First-principles data

DD-r2SCANH predicts that monoclinic Nb3 O10 V1 (Pm, #6) has a computed band gap of 3.78 eV. HISS gives tetragonal Cr1 Ni2 (I4/mmm, #139) a computed band gap of 0.00 eV. r2SCAN meta-GGA predicts that hexagonal Al3 Cu1 Ge2 Y3 (P-62m, #189) has a computed band gap of 0.00 eV. Experimentally, TiSi (Pnma) has a band gap of 0 eV (metallic, no gap). DFT-LDA predicts that FeB-type titanium monosilicide (Pnma, #62) has a computed band gap of 0.00 eV.